Calculated properties

Q: What does r2SCAN+rVV10, against HSE06's band edges give for a Cl_i center in Ag2 Cd1 S1 Se3 Sn1 (Cm)?
A: The donor transition level below the conduction band minimum is 0.36 eV, the acceptor ionization energy is 0.46 eV and the trap depth of the deepest defect level, relative to the nearest band edge is 0.36 eV.

Q: What does r2SCAN+rVV10 give for InGeTe3 (R-3)?
A: The formation energy is -0.3 eV atom⁻¹.

Task: estimate the DFT-r2SCAN result for Hf4 N7 O1 Y4 (R3m) (spin-restricted).
Answer: formation energy -2.1 eV atom⁻¹

Q: What does DFT-HSE06 give for Cl6 Cs4 Mg1 (R-3c)?
A: The calculated energy band gap is 6.1 eV.

Task: estimate the the study of adsorption in HSE06 (starting from r2SCAN's structures) result for Nb2InC MAX phase(10-10) surface (P63/mmc).
Answer: DFT-HSE06 adsorption energy of atomic oxygen -1.193 eV

Q: What does DFT-r2SCAN give for K3AsSe3 (P213)?
A: The ion-clamped dielectric constant (r²SCAN) is 3.85.

Task: estimate the PET-MAD, on structures that it relaxed and DFT didn't result for Cu5 Pt5 Sr2(001) surface (Pmmm) (remark: on (001), with the saddle 0.04 eV below the gas).
Answer: Ea(CO2(g) dissociative adsorption, MLIP//MLIP) 0.00 eV

Task: estimate the band alignment in G0W0 (on r2SCAN's bands) result for Br2 Ca1 O2 Pb2(010) surface (C2/m) (remark: about 1.3 eV more on a face of like energy).
Answer: ionization energy (G0W0) 6.33 eV and depth of the G0W0 quasiparticle conduction band edge below the vacuum level 2.43 eV

Q: What does r2SCAN+rVV10 give for Ru2 Y1(10-12) surface (P63/mmc)?
A: The specific surface energy is 2.2 J m⁻².

Task: estimate the DFT-HSE06 result for Ba1 O2 Zn1 (P3121).
Answer: minimum vertical separation between the two lowest conduction bands near the CBM (HSE06, up to 5 eV) 1.47 eV

Task: estimate the r2SCAN+rVV10 result for the (0001) surface plane of boron subarsenide (B6As) (remark: may be polar).
Answer: specific surface energy 3.1 J m⁻²

Task: estimate the r2SCAN+U+rVV10 result for 2H-AgAlO2.
Answer: formation energy -2.3 eV atom⁻¹